Cu2HgSnS4 in Fmm2; PET-OMat-S (machine-learned potential); atomic volume: 22 Å³ per atom